First-principles data

tetragonal AgF11Sb2 (space group I4/mcm) by r²SCAN → VB1–VB2 splitting 0.00 eV
ZrGe2O6 (space group C2/c) by r²SCAN → VB1–VB2 splitting 0.01 eV
Ba2CeThO6 (space group P21/c) by r²SCAN → VB1–VB2 splitting 0.00 eV
orthorhombic AlS5SbSr2 (space group Cmc2_1) by r²SCAN → VB1–VB2 splitting 0.05 eV
LaTaN2S (space group P4mm) by r²SCAN → VB1–VB2 splitting 1.10 eV
GaBr2 (space group R3c) by r2SCAN+rVV10 → VB1–VB2 splitting 0.10 eV
Rb2ScInTe4 (space group I-42m) by r2SCAN+rVV10 → VB1–VB2 splitting 0.25 eV
trigonal O9Sb2Sr3Zn (space group P-3m1) by r²SCAN → VB1–VB2 splitting 0.00 eV
Cs3Ge2BO7 (space group C2/c) by r²SCAN → VB1–VB2 splitting 0.00 eV
monoclinic C4H4N2O3 (space group P2_1/c) by r2SCAN+rVV10 → VB1–VB2 splitting 0.00 eV
monoclinic As2LiNbO6 (space group C2) by r²SCAN → VB1–VB2 splitting 0.33 eV
orthorhombic LiNaS4W (space group Cmcm) by r2SCAN+rVV10 → VB1–VB2 splitting 0.24 eV
ScHBrCl (space group P-6m2) by r2SCAN+rVV10 → VB1–VB2 splitting 0.52 eV
orthorhombic CaSe5Sn4 (space group Immm) by r2SCAN+rVV10 → VB1–VB2 splitting 0.68 eV
LaBiO3 (space group R-3) by r²SCAN → VB1–VB2 splitting 0.17 eV
Rb4Au2BiSb (space group Amm2) by r2SCAN+rVV10 → VB1–VB2 splitting 0.44 eV
orthorhombic BaClS (space group Immm) by r2SCAN+rVV10 → VB1–VB2 splitting 0.01 eV
triclinic C12H11N3OS (space group P-1) by r2SCAN+rVV10 → VB1–VB2 splitting 0.06 eV
HgSnS (space group P3m1) by r2SCAN+rVV10 → VB1–VB2 splitting 1.76 eV
rhombohedral Dy3ErNa4Se8 (space group R-3m) by r2SCAN+rVV10 → VB1–VB2 splitting 0.00 eV
monoclinic NaO6UV (space group P2_1/c) by r²SCAN → VB1–VB2 splitting 0.00 eV
rhombohedral AsBr6Li2Na (space group R3) by r2SCAN+rVV10 → VB1–VB2 splitting 0.35 eV
orthorhombic Au3ClLa4O4 (space group Amm2) by r²SCAN → VB1–VB2 splitting 0.98 eV
rhombohedral Ag3CsRb2Sb2 (space group R-3m) by r2SCAN+rVV10 → VB1–VB2 splitting 0.17 eV
orthorhombic O7Rb2W2 (space group Pbam) by r²SCAN → VB1–VB2 splitting 0.00 eV
monoclinic HfLiNaO3 (space group C2/c) by r²SCAN → VB1–VB2 splitting 0.11 eV
Ba5Zn2(BO3)4F2 (space group C2/c) by r²SCAN → VB1–VB2 splitting 0.00 eV
hexagonal BiFr4K2Sb (space group P-6m2) by r2SCAN+rVV10 → VB1–VB2 splitting 0.00 eV
(NH4)2TiF6 (space group P-3m1) by r2SCAN+rVV10 → VB1–VB2 splitting 0.00 eV
triclinic C14H14ClN (space group P-1) by r2SCAN+rVV10 → VB1–VB2 splitting 0.02 eV
C7H12INO (space group P-1) by r2SCAN+rVV10 → VB1–VB2 splitting 0.02 eV
hexagonal Ba3C3IrN3 (space group P6_3/m) by r²SCAN → VB1–VB2 splitting 0.00 eV